DFT results

[ωB97M-V/SMD//B3LYP-D4] the aqueous cleavage of the Si-Sb bond of Si(OH)3-SbH2 (a cluster model of antimony-doped silicon) by water, 3 further explicit waters, in pure water, associative path (remark: this method missed its lab check): gas-phase electronic contribution to the activation free energy at 25 °C = 64.3 kJ mol⁻¹, continuum solvation correction ΔΔG_solv to the free-energy barrier at 25 °C = -53.1 kJ mol⁻¹, ΔZPVE term in ΔG‡ (25 °C) = 5.4 kJ mol⁻¹, thermal enthalpy term ΔH‡_therm of the Gibbs energy of activation at 25 °C = -1.4 kJ mol⁻¹, -TΔS term in the Gibbs free energy barrier at 25 °C = 45.3 kJ mol⁻¹
[ωB97M-V/SMD//B3LYP-D4] aqueous-phase rupture of the Si–N linkage in Si(CH₃)(OH)₂-NHSiH₃, a cluster mimicking SiCN, by a pair of HF molecules, 3 further explicit waters, etchant at 1 mol/L, its parts already together, associative path (remark: this method missed its lab check; ωB97M-V's Si-N barriers are far below those from measured etch rates): gas-phase electronic contribution to the activation free energy at 25 °C = -11.5 kJ mol⁻¹, continuum solvation correction ΔΔG_solv to the free-energy barrier at 25 °C = -17.0 kJ mol⁻¹, ΔZPVE term in ΔG‡ (25 °C) = 12.1 kJ mol⁻¹, thermal enthalpy term ΔH‡_therm of the Gibbs energy of activation at 25 °C = -0.2 kJ mol⁻¹, -TΔS term in the Gibbs free energy barrier at 25 °C = 55.4 kJ mol⁻¹
[ωB97M-V/SMD//B3LYP-D4] Ge–Si oxidation reaction between HO₂⁻ and the Ge(SiH₃)(OH)F–SiH₃ molecular cluster model of SiGe in aqueous solution, 3 further explicit waters, etchant at 1 mol/L, multistep oxidation (remark: this method missed its lab check; ωB97M-V's barriers for Ge and SiGe are far above those from measured etch rates): gas-phase electronic contribution to the activation free energy at 25 °C = 66.6 kJ mol⁻¹, continuum solvation correction ΔΔG_solv to the free-energy barrier at 25 °C = -7.0 kJ mol⁻¹, ΔZPVE term in ΔG‡ (25 °C) = -6.0 kJ mol⁻¹, thermal enthalpy term ΔH‡_therm of the Gibbs energy of activation at 25 °C = 0.1 kJ mol⁻¹, -TΔS term in the Gibbs free energy barrier at 25 °C = 0.6 kJ mol⁻¹
[ωB97M-V/SMD//B3LYP-D4] HF-induced Ga–O bond scission in Ga(OH)₂(H₂O)-OSi(OH)₃ (a cluster representing gallium silicate) in water, 3 further explicit waters, etchant at 1 mol/L, a path on which the metal first binds the new group (remark: this method missed its lab check; the metal has fewer neighbors than in many solids, so may react far more easily than its film; the metal may hold too few waters; ωB97M-V's barriers on metals are below measured ones; forms with a further bridge, which can be much lower, were left out): gas-phase electronic contribution to the activation free energy at 25 °C = 29.6 kJ mol⁻¹, continuum solvation correction ΔΔG_solv to the free-energy barrier at 25 °C = 2.8 kJ mol⁻¹, ΔZPVE term in ΔG‡ (25 °C) = -2.8 kJ mol⁻¹, thermal enthalpy term ΔH‡_therm of the Gibbs energy of activation at 25 °C = -1.2 kJ mol⁻¹, -TΔS term in the Gibbs free energy barrier at 25 °C = 1.5 kJ mol⁻¹
[ωB97M-V/SMD//B3LYP-D4] reaction of aqueous F⁻ and NH₄⁺ with Si(SiH₃)₂(OH)-H that breaks its Si-H bond (a cluster representing silicon), 3 further explicit waters, etchant at 1 mol/L, its parts already together, associative path (remark: this method missed its lab check): gas-phase electronic contribution to the activation free energy at 25 °C = -38.6 kJ mol⁻¹, continuum solvation correction ΔΔG_solv to the free-energy barrier at 25 °C = 58.8 kJ mol⁻¹, ΔZPVE term in ΔG‡ (25 °C) = -4.8 kJ mol⁻¹, thermal enthalpy term ΔH‡_therm of the Gibbs energy of activation at 25 °C = -1.1 kJ mol⁻¹, -TΔS term in the Gibbs free energy barrier at 25 °C = 56.7 kJ mol⁻¹
[ωB97M-V/SMD//B3LYP-D4] wet-etch cleavage of the Si-O bond of Si(CH₂SiH₃)(OH)₂-OSiH₃ by HF₂⁻ in water (cluster stand-in for a low-k film or silane monolayer), 3 further explicit waters, etchant at 1 mol/L, associative path (remark: this method missed its lab check): gas-phase electronic contribution to the activation free energy at 25 °C = -85.0 kJ mol⁻¹, continuum solvation correction ΔΔG_solv to the free-energy barrier at 25 °C = 70.5 kJ mol⁻¹, ΔZPVE term in ΔG‡ (25 °C) = 13.1 kJ mol⁻¹, thermal enthalpy term ΔH‡_therm of the Gibbs energy of activation at 25 °C = -1.4 kJ mol⁻¹
[ωB97M-V/SMD//B3LYP-D4] SiF₃–OSiH₃ + H2O (aqueous Si–O cleavage assisted by HF, SiO₂ cluster model), 3 further explicit waters, etchant at 1 mol/L, associative path (remark: this method missed its lab check; another of the molecules may react from a side branch more easily): gas-phase electronic contribution to the activation free energy at 25 °C = 2.8 kJ mol⁻¹, continuum solvation correction ΔΔG_solv to the free-energy barrier at 25 °C = -19.4 kJ mol⁻¹, ΔZPVE term in ΔG‡ (25 °C) = 3.3 kJ mol⁻¹, thermal enthalpy term ΔH‡_therm of the Gibbs energy of activation at 25 °C = -2.5 kJ mol⁻¹, -TΔS term in the Gibbs free energy barrier at 25 °C = 59.4 kJ mol⁻¹
[ωB97M-V/SMD//B3LYP-D4] AcOH-assisted H₂O cleavage of the Si-N bond of Si(OH)₃-N(SiH₃)₂ in water (Si₃N₄ cluster model), 3 further explicit waters, etchant at 1 mol/L, associative path (remark: this method missed its lab check; ωB97M-V's Si-N barriers are far below those from measured etch rates): gas-phase electronic contribution to the activation free energy at 25 °C = -9.4 kJ mol⁻¹, continuum solvation correction ΔΔG_solv to the free-energy barrier at 25 °C = 14.2 kJ mol⁻¹, ΔZPVE term in ΔG‡ (25 °C) = 11.2 kJ mol⁻¹, thermal enthalpy term ΔH‡_therm of the Gibbs energy of activation at 25 °C = -3.6 kJ mol⁻¹, -TΔS term in the Gibbs free energy barrier at 25 °C = 64.5 kJ mol⁻¹